{"formula": "ScB₂N₃", "sg": "P6̄m2", "xc": "SevenNet-0 (machine-learned potential)", "remark": "doubtful: it includes the strain energy of another functional's geometry", "formation energy [eV/atom]": -0.31}
{"formula": "CdMnO₃ (cadmium manganese oxide)", "sg": "I4/mcm", "xc": "PBE", "formation energy [eV/atom]": -1.35}
{"formula": "YSc6InN8", "sg": "C2/m", "xc": "PET-MAD-S 1.6 (machine-learned potential)", "formation energy [eV/atom]": -1.88}
{"formula": "ZrN (zirconium nitride)", "sg": "P6̄m2", "experiment": "ZrN (B1, Fm-3m): formation enthalpy -365.5 kJ/mol", "xc": "PBE", "formation energy [eV/atom]": -1.36}